TaSi2(10-10)/Mg2GeO4(110) by r²SCAN+rVV10 (remark: this method failed a lab check: work of separation) => work of separation W_sep 2.42 J m-2
LaPd3(100)/orthorhombic SrZrO3(010) by r²SCAN+rVV10 (remark: this method failed a lab check: work of separation) => work of separation W_sep 2.24 J m-2